r2SCAN+rVV10 gives HfCl4 adsorbed on a full inhibitor layer of 2,2,6,6-tetramethyl-3,5-heptanedione (enol) (bound by Hthd + OH* → C11H19O2* + H2O; 1.7 per nm²), less one molecule per cell, on a-HfO2 (6.7 OH/nm²) (1.19 nm² cell) (remark: one patch of a glass that a learned potential made) a nearest-neighbour distance from the molecule's Cl to surface Hf of 2.70 Å, a nearest-neighbour distance from the molecule's Hf to surface O of 2.08 Å, a z(Hf, precursor) − z(top heavy atom, undisturbed layer) of -4.9 Å and a net Bader charge on the adsorbed molecule of -0.20 e.